Cs4Rb4Au7Br in #215 (carriers: holes) was studied in a model fitted to full electron-phonon transport (PBEsol, on bands fitted to HSE06's), where its highest direction-averaged hole power factor (PF), modeled by a fit to full matrix elements equals 3.1 μW/(cm K²).
Within a model fitted to full electron-phonon transport (PBEsol, on bands fitted to HSE06's, with spin-orbit coupling), rock-salt strontium telluride (carriers: holes) is found to have a highest direction-averaged hole power factor (PF), modeled by a fit to full matrix elements of 5.5 μW/(cm K²).
BaSe2 in C2/c was studied in a model fitted to full electron-phonon transport (PBEsol, on bands fitted to HSE06's, with spin-orbit coupling), where its highest direction-averaged hole power factor (PF), modeled by a fit to full matrix elements equals 4.2 μW/(cm K²).
Within a model fitted to full electron-phonon transport (PBEsol, on bands fitted to HSE06's, with spin-orbit coupling), zinc-blende GeSi in #216 is found to have a highest direction-averaged hole power factor (PF), modeled by a fit to full matrix elements of 44 μW/(cm K²).
PtS in P42/mmc was studied in a model fitted to full electron-phonon transport (PBEsol, on bands fitted to HSE06's, with spin-orbit coupling), where its highest direction-averaged hole power factor (PF), modeled by a fit to full matrix elements equals 43 μW/(cm K²) and its peak directionally averaged thermoelectric power factor for electrons, predicted by a model fit to full matrix elements equals 43 μW/(cm K²).
TlTmS2 in R-3m was studied in a model fitted to full electron-phonon transport (PBEsol, on bands fitted to HSE06's), where its highest direction-averaged hole power factor (PF), modeled by a fit to full matrix elements equals 2.9 μW/(cm K²).
Within a model fitted to full electron-phonon transport (PBEsol, on bands fitted to HSE06's), Rb4Au3Cl in Im-3m (carriers: holes) is found to have a highest direction-averaged hole power factor (PF), modeled by a fit to full matrix elements of 2.8 μW/(cm K²).
Within a model fitted to full electron-phonon transport (PBEsol, on bands fitted to HSE06's, with spin-orbit coupling), Mg3CdTe4 in #215 is found to have a highest direction-averaged hole power factor (PF), modeled by a fit to full matrix elements of 7.5 μW/(cm K²).
boron nitride (BN) in #136 (carriers: holes) was studied in a model fitted to full electron-phonon transport (PBEsol, on bands fitted to HSE06's), where its highest direction-averaged hole power factor (PF), modeled by a fit to full matrix elements equals 110 μW/(cm K²).
Within a model fitted to full electron-phonon transport (PBEsol, on bands fitted to HSE06's, with spin-orbit coupling), zinc-blende aluminium phosphide (carriers: holes) is found to have a highest direction-averaged hole power factor (PF), modeled by a fit to full matrix elements of 27 μW/(cm K²).
molybdenum sulfide selenide (MoSeS) in #186 (carriers: holes) was studied in a model fitted to full electron-phonon transport (PBEsol, on bands fitted to HSE06's, with spin-orbit coupling), where its highest direction-averaged hole power factor (PF), modeled by a fit to full matrix elements equals 29 μW/(cm K²).
Within a model fitted to full electron-phonon transport (PBEsol, on bands fitted to HSE06's), 2H-molybdenum diselenide is found to have a highest direction-averaged hole power factor (PF), modeled by a fit to full matrix elements of 16 μW/(cm K²).